polar orthorhombic (Pca21) ZrO2, (111) film at -1% biaxial strain; r2SCAN+rVV10; effective coordination number of Zr: 6.8; mean bond length of Zr: 2.140 Å; effective coordination number of O: 3.4; mean bond length of O: 2.139 Å